DFT (r2SCAN) gives Na2GdF6 (space group P321) a NN Gd–F separation of 2.29 Å and a NN Na–F separation of 2.30 Å.

r²SCAN+rVV10 predicts that Na6MoBr12 (space group R-3) has a NN Mo–Br separation of 2.47 Å and a NN Na–Br separation of 2.78 Å.

DFT (r2SCAN) gives BaAg2Al (space group R-3m) a NN Ag–Al separation of 2.71 Å and a NN Ba–Ag separation of 3.39 Å.

DFT (r2SCAN) predicts that DyAuSn (space group P63mc) has a NN Au–Sn separation of 2.80 Å and a NN Dy–Au separation of 2.97 Å.

DFT (r2SCAN) gives Zr4Fe7Si6 (space group Im-3m) a NN Fe–Si separation of 2.40 Å and a NN Zr–Fe separation of 2.77 Å.

r²SCAN+rVV10 gives CuMnIn2Se4 (space group I-42m) a NN Cu–Se separation of 2.43 Å, a NN Mn–Se separation of 2.53 Å and a NN In–Se separation of 2.67 Å.

r²SCAN+U predicts that CuCdPu2O8 (space group Cmmm) has a NN Pu–O separation of 1.88 Å, a NN Cu–O separation of 1.93 Å and a NN Cd–O separation of 2.08 Å.

DFT (r2SCAN) gives La2RuIn (space group Cmcm) a NN Ru–In separation of 2.77 Å and a NN La–Ru separation of 2.78 Å.

r²SCAN+rVV10 predicts that RbLi2SbI6 (space group R-3) has a NN Li–I separation of 2.96 Å, a NN Sb–I separation of 3.02 Å and a NN Rb–I separation of 3.62 Å.

r²SCAN+rVV10 gives TaSe2 (space group Pm) a NN Ta–Se separation of 2.59 Å.

r²SCAN+U+rVV10 gives Ag2MnSnCl6 (space group R-3) a NN Mn–Cl separation of 2.54 Å, a NN Ag–Cl separation of 2.64 Å and a NN Sn–Cl separation of 2.83 Å.

DFT (r2SCAN) predicts that Fr2RaZn3F12 (space group R-3m) has a NN Zn–F separation of 1.88 Å, a NN Ra–F separation of 2.74 Å and a NN Fr–F separation of 2.96 Å.

DFT (r2SCAN) predicts that V2Co2Pd (space group P4/mbm) has a NN V–Co separation of 2.34 Å and a NN Co–Pd separation of 2.62 Å.

r²SCAN+U predicts that NaBa3FeO6 (space group R-3c) has a NN Fe–O separation of 1.91 Å, a NN Na–O separation of 2.38 Å and a NN Ba–O separation of 2.69 Å.

DFT (r2SCAN) predicts that EuNi9Ge4 (space group I4/mcm) has a NN Ni–Ge separation of 2.36 Å, a shortest Ni–Ni bond length of 2.39 Å and a NN Eu–Ni separation of 3.23 Å.

r²SCAN+rVV10 gives CsTlSiS3 (space group P-1) a NN Si–S separation of 2.08 Å, a NN Tl–S separation of 2.92 Å and a NN Cs–S separation of 3.46 Å.